[r2SCAN meta-GGA] (21-30) hexagonal KSF surface (P63mc, No. 186), terminated by F over F, half a plane of F, half a plane of K, half a plane of F, F, KSi and F: occupied surface-state level above the bulk VBM = 0.78 eV, unoccupied surface-state position below the conduction band edge = 0.72 eV, isotropic part of the surface stress tensor (positive for tension) = -0.1 N/m
[r2SCAN meta-GGA] (301) olivine-type CaYGaO4 surface, terminated by O over O and Ga: occupied surface-state level above the bulk VBM = 0.73 eV, unoccupied surface-state position below the conduction band edge = 0.18 eV, isotropic part of the surface stress tensor (positive for tension) = -0.1 N/m
[r2SCAN+U] (110) Mg4VO5 surface (I4/m, No. 87), terminated by MgO over MgO and VO: occupied surface-state level above the bulk VBM = 0.30 eV, unoccupied surface-state position below the conduction band edge = 1.53 eV, isotropic part of the surface stress tensor (positive for tension) = 1.4 N/m
[r2SCAN+rVV10] (101) TlCdBr3 surface (Pnma, No. 62), terminated by Tl over Br, Tl, Br, Br and Cd: occupied surface-state level above the bulk VBM = 0.12 eV, unoccupied surface-state position below the conduction band edge = 0.81 eV, isotropic part of the surface stress tensor (positive for tension) = 0.1 N/m
[r2SCAN meta-GGA] (11-20) K3MnCrO8 surface (R3m, No. 160), terminated by 2 O over K3MnCrO4: occupied surface-state level above the bulk VBM = 0.37 eV, isotropic part of the surface stress tensor (positive for tension) = -0.1 N/m
[r2SCAN+rVV10] C2H6K3O8P (P-1), (1-10) surface, ending in H (out of HO) over half a plane of H2O2, O (out of HO), H (out of HO), K, half a plane of H2O2, KH, O (out of HO) and O: occupied surface-state level above the bulk VBM = 0.27 eV, isotropic part of the surface stress tensor (positive for tension) = 0.5 N/m
[r2SCAN meta-GGA] (001) dibarium trisilicate surface (P21, No. 4), terminated by O over Ba: occupied surface-state level above the bulk VBM = 1.95 eV, unoccupied surface-state position below the conduction band edge = 1.47 eV, isotropic part of the surface stress tensor (positive for tension) = -0.6 N/m
[r2SCAN meta-GGA] (10-11) scandium sesquioxide surface (R-3c, No. 167), terminated by O over Sc: occupied surface-state level above the bulk VBM = 0.77 eV, isotropic part of the surface stress tensor (positive for tension) = -0.4 N/m
[r2SCAN meta-GGA] (10-11) aluminium selenite surface (P63/m, No. 176), terminated by half a plane of O over Se: occupied surface-state level above the bulk VBM = 0.27 eV, isotropic part of the surface stress tensor (positive for tension) = 0.6 N/m
[r2SCAN meta-GGA] (100) mullite-type Bi2Ga2Al2O9 surface, terminated by Bi over Ga: occupied surface-state level above the bulk VBM = 0.80 eV, isotropic part of the surface stress tensor (positive for tension) = -0.4 N/m
[r2SCAN+U] (101) MgV4O10·4H2O surface (P-1, No. 2), terminated by OH over H: occupied surface-state level above the bulk VBM = 0.51 eV, isotropic part of the surface stress tensor (positive for tension) = 0.6 N/m
[r2SCAN+rVV10] (010) Ba2GdCl7 surface (P21/c, No. 14), terminated by Cl over Ba: occupied surface-state level above the bulk VBM = 0.35 eV, isotropic part of the surface stress tensor (positive for tension) = 0.4 N/m
[r2SCAN meta-GGA] La2O(CN2)2 (C2/c), (100) surface, ending in N over C: occupied surface-state level above the bulk VBM = 0.23 eV, isotropic part of the surface stress tensor (positive for tension) = 1.0 N/m
[r2SCAN+rVV10] (111) C16H20CoN14S2 surface (P-1, No. 2), terminated by S (out of HNS) over CH, HN (out of HNS) and CH2: occupied surface-state level above the bulk VBM = 0.18 eV, isotropic part of the surface stress tensor (positive for tension) = 0.0 N/m
[r2SCAN+U] (10-11) CaMn(BO3)2 surface (R-3, No. 148), terminated by O over half a plane of Ca and B: occupied surface-state level above the bulk VBM = 0.46 eV, unoccupied surface-state position below the conduction band edge = 0.95 eV, isotropic part of the surface stress tensor (positive for tension) = 0.8 N/m
[r2SCAN meta-GGA] post-perovskite MgGeO3 (Cmcm), (021) surface, ending in half a plane of Ge over O: occupied surface-state level above the bulk VBM = 0.42 eV, unoccupied surface-state position below the conduction band edge = 0.22 eV, isotropic part of the surface stress tensor (positive for tension) = -1.5 N/m
[r2SCAN meta-GGA] (001) Mg2OSe surface (Pmmn, No. 59), terminated by MgSe over O: occupied surface-state level above the bulk VBM = 0.10 eV, unoccupied surface-state position below the conduction band edge = 0.41 eV, isotropic part of the surface stress tensor (positive for tension) = 2.1 N/m
[r2SCAN meta-GGA] (010) BaSr2O3 surface (Immm, No. 71), terminated by BaSr2O3 over BaSr2O3: occupied surface-state level above the bulk VBM = 0.11 eV, unoccupied surface-state position below the conduction band edge = 0.13 eV, isotropic part of the surface stress tensor (positive for tension) = 1.6 N/m
[r2SCAN+U] (110) CrTiWO6 surface (P42nm, No. 102), terminated by O (out of 3 O) over 2 O (out of 3 O) and Cr2Ti2W2O6: occupied surface-state level above the bulk VBM = 0.50 eV, isotropic part of the surface stress tensor (positive for tension) = 1.3 N/m
[r2SCAN meta-GGA] (41-50) barium carbodiimide surface (R-3c, No. 167), terminated by N over BaC (out of BaCN), half a plane of N, Ba, C, N (out of BaCN), BaC and N: occupied surface-state level above the bulk VBM = 0.15 eV, isotropic part of the surface stress tensor (positive for tension) = 0.3 N/m
[r2SCAN meta-GGA] (11-1) M'-dysprosium orthotantalate surface, terminated by O over 2 O (remark: 4f levels left out): occupied surface-state level above the bulk VBM = 0.27 eV, isotropic part of the surface stress tensor (positive for tension) = 2.5 N/m
[r2SCAN meta-GGA] (110) NH4BPO4F surface (P213, No. 198), terminated by 2 H (out of 3 H) over half a plane of N2O2, H, H (out of 3 H) and H: occupied surface-state level above the bulk VBM = 0.58 eV, isotropic part of the surface stress tensor (positive for tension) = -0.1 N/m
[r2SCAN meta-GGA] (100) orthorhombic lanthanum indium oxide surface, terminated by 2 O over LaO: occupied surface-state level above the bulk VBM = 0.18 eV, unoccupied surface-state position below the conduction band edge = 0.55 eV, isotropic part of the surface stress tensor (positive for tension) = 1.0 N/m
[r2SCAN meta-GGA] (100) In2MoO6 surface (P42/mnm, No. 136), terminated by O over 2 O: occupied surface-state level above the bulk VBM = 0.25 eV, isotropic part of the surface stress tensor (positive for tension) = 0.4 N/m
[r2SCAN meta-GGA] (010) Mg3MoN4 surface (Pmn21, No. 31), terminated by Mg2N2 over MgMoN: occupied surface-state level above the bulk VBM = 0.35 eV, isotropic part of the surface stress tensor (positive for tension) = -0.8 N/m
[r2SCAN meta-GGA] (010) BaZn(CN2)2 surface (Pbca, No. 61), terminated by ZnN2 over C: occupied surface-state level above the bulk VBM = 0.20 eV, unoccupied surface-state position below the conduction band edge = 0.21 eV, isotropic part of the surface stress tensor (positive for tension) = 0.0 N/m
[r2SCAN meta-GGA] SrTi(BO3)2 (R-3), (10-14) surface, ending in O over O and B: occupied surface-state level above the bulk VBM = 0.58 eV, isotropic part of the surface stress tensor (positive for tension) = 1.4 N/m
[r2SCAN+rVV10] (011) Ge3F8 surface (P21/c, No. 14), terminated by Ge over F: occupied surface-state level above the bulk VBM = 0.30 eV, isotropic part of the surface stress tensor (positive for tension) = 0.3 N/m
[r2SCAN meta-GGA] (310) Bi2W2O9 surface (Pbcn, No. 60), terminated by O (out of 3 O) over O, W, Bi, O, 2 O, 2 O (out of 3 O) and O: occupied surface-state level above the bulk VBM = 0.31 eV, isotropic part of the surface stress tensor (positive for tension) = -0.2 N/m
[r2SCAN+rVV10] (001) Cs3HgCl5 surface (Pnma, No. 62), terminated by Cl over Cl and 2 Cs: occupied surface-state level above the bulk VBM = 0.47 eV, isotropic part of the surface stress tensor (positive for tension) = -0.1 N/m
[r2SCAN+rVV10] (010) Pr(HPO3)(H2PO2)·2H2O surface (P212121, No. 19), terminated by HO over H (remark: 4f levels left out): occupied surface-state level above the bulk VBM = 0.41 eV, unoccupied surface-state position below the conduction band edge = 0.23 eV, isotropic part of the surface stress tensor (positive for tension) = 0.3 N/m
[r2SCAN meta-GGA] (010) potassium metaarsenate surface (P212121, No. 19), terminated by O over O: occupied surface-state level above the bulk VBM = 0.98 eV, isotropic part of the surface stress tensor (positive for tension) = -0.1 N/m